{"compound": "Ga6AlSb7", "space_group": "R3", "system": "neutral Sb vacancy (site 3 of 3), 28-atom cell", "method": "HSE06", "calculated ε(lowest unoccupied) − ε(highest occupied) [eV]": 0.000}
{"compound": "monoclinic WMoSSe₃", "space_group": "P2₁/m", "system": "neutral tungsten monovacancy, 24-atom supercell", "method": "TASK", "calculated ε(lowest unoccupied) − ε(highest occupied) [eV]": 0.000}
{"compound": "wurtzite InN", "space_group": "P63mc", "system": "Mn substituting for In, 12.5% Mn", "method": "HSEsol", "remark": "doubtful: the run may have ended in a false, metastable or unconverged electronic or spin state", "calculated ε(lowest unoccupied) − ε(highest occupied) [eV]": 0.000, "largest local spin magnetic moment μ_spin [μB]": 3.698}
{"compound": "orthorhombic CuSiO₃", "space_group": "Pmma", "method": "mBJ", "remark": "not the ground state", "calculated ε(lowest unoccupied) − ε(highest occupied) [eV]": 3.244}
{"compound": "trigonal Cd₂Hg₃ZnSe₆", "space_group": "P3m1", "method": "AM05", "calculated ε(lowest unoccupied) − ε(highest occupied) [eV]": 0.000}
{"compound": "orthorhombic Sr₃Sn₂O₇", "space_group": "Cmcm", "system": "substitutional silver impurity at the tin site, 1 out of 8", "method": "SOGGA11-X", "calculated ε(lowest unoccupied) − ε(highest occupied) [eV]": 3.187, "total magnetic moment per cell [μB]": 1, "largest local spin magnetic moment μ_spin [μB]": 0.349}
{"compound": "monoclinic Hf₃ZrS₅Te₃", "space_group": "Pm", "system": "neutral tellurium monovacancy (next to 1 Hf and 2 Zr), 24-atom supercell", "method": "vdW-DF2", "remark": "doubtful: the moment doesn't fit the electron count, so bands are partly filled on this k-mesh", "calculated ε(lowest unoccupied) − ε(highest occupied) [eV]": 0.000}
{"compound": "orthorhombic Ga₅Al₂N₇", "space_group": "Imm2", "system": "substitutional arsenic impurity at the nitrogen site (site 4 of 4), 14.3% As doping", "method": "r2SCAN+SOC", "calculated ε(lowest unoccupied) − ε(highest occupied) [eV]": 0.000}
{"compound": "tetragonal Hg₂STe", "space_group": "I4̄2d", "system": "substitutional iodine impurity at the sulfur site, 1 out of 8", "method": "AM05", "calculated ε(lowest unoccupied) − ε(highest occupied) [eV]": 0.000}
{"compound": "2H-MoSe2", "space_group": "P63/mmc", "system": "Ru substituting for Mo, 1 in 8", "method": "B3LYP", "calculated ε(lowest unoccupied) − ε(highest occupied) [eV]": 0.000, "total magnetic moment per cell [μB]": 2, "largest local spin magnetic moment μ_spin [μB]": 0.767}
{"compound": "trigonal Zn₄STe₃", "space_group": "P3m1", "system": "substitutional bismuth impurity at the tellurium site (site 2 of 3), 1 out of 12", "method": "HSE06", "calculated ε(lowest unoccupied) − ε(highest occupied) [eV]": 0.000}
{"compound": "triclinic In₅GaNAs₅", "space_group": "P1", "system": "neutral gallium-on-indium antisite defect (site 5 of 5), 24-atom supercell", "method": "PBEsol", "calculated ε(lowest unoccupied) − ε(highest occupied) [eV]": 0.000}
{"compound": "YScCS", "space_group": "R3m", "system": "Si substituting for C, 1 in 13", "method": "HSE06", "calculated ε(lowest unoccupied) − ε(highest occupied) [eV]": 0.174}
{"compound": "trigonal Mg₃Nb₆O₁₁", "space_group": "P3̄m1", "system": "substitutional gallium impurity at the magnesium site (4-fold site), 1 out of 6", "method": "PBEsol", "calculated ε(lowest unoccupied) − ε(highest occupied) [eV]": 0.000}
{"compound": "tetragonal Ba₅Bi₂O₂", "space_group": "P4/mmm", "method": "PBEsol", "calculated ε(lowest unoccupied) − ε(highest occupied) [eV]": 0.106}
{"compound": "Li3HTeO4", "space_group": "P21/m", "system": "neutral Li-on-Te antisite, 36-atom cell", "method": "DD-r2SCANH", "calculated ε(lowest unoccupied) − ε(highest occupied) [eV]": 4.009, "total magnetic moment per cell [μB]": 3, "largest local spin magnetic moment μ_spin [μB]": 1.002}
{"compound": "monoclinic NaO₂Br", "space_group": "P2₁/c", "system": "neutral bromine monovacancy, 32-atom supercell", "method": "DD-r2SCANH", "calculated ε(lowest unoccupied) − ε(highest occupied) [eV]": 0.000}
{"compound": "trigonal ScAgSe₂", "space_group": "P3̄m1", "system": "substitutional titanium impurity at the scandium site, 1 out of 9", "method": "HSE06", "calculated ε(lowest unoccupied) − ε(highest occupied) [eV]": 1.236, "total magnetic moment per cell [μB]": 1, "largest local spin magnetic moment μ_spin [μB]": 0.888}
{"compound": "tetragonal Mg₂Cd₃HgTe₆", "space_group": "P4̄m2", "system": "neutral magnesium interstitial, 24-atom supercell", "method": "PBEsol", "calculated ε(lowest unoccupied) − ε(highest occupied) [eV]": 0.000}
{"compound": "trigonal Nb₂CSTe", "space_group": "P3m1", "system": "substitutional arsenic impurity at the tellurium site, 1 out of 7", "method": "rev-vdW-DF2", "calculated ε(lowest unoccupied) − ε(highest occupied) [eV]": 0.000}
{"compound": "rhombohedral Tl₃TeO₃F₃", "space_group": "R3", "system": "substitutional zinc impurity at the thallium site (next to 3 F and 3 O), 1 out of 9", "method": "HSE06", "calculated ε(lowest unoccupied) − ε(highest occupied) [eV]": 1.280, "total magnetic moment per cell [μB]": 1, "largest local spin magnetic moment μ_spin [μB]": 0.286}
{"compound": "Sn4S6SeTe", "space_group": "Cm", "method": "PBEsol", "calculated ε(lowest unoccupied) − ε(highest occupied) [eV]": 0.122}
{"compound": "scheelite-type CaMoO₄", "system": "substitutional copper impurity at the calcium site, 1 out of 4", "method": "HSE06", "calculated ε(lowest unoccupied) − ε(highest occupied) [eV]": 3.363, "total magnetic moment per cell [μB]": 1, "largest local spin magnetic moment μ_spin [μB]": 0.781}
{"compound": "orthorhombic K₂PbO₃", "space_group": "Cmc2₁", "system": "substitutional phosphorus impurity at the oxygen site (next to 2 Pb), 1 out of 18", "method": "LDA", "calculated ε(lowest unoccupied) − ε(highest occupied) [eV]": 0.146}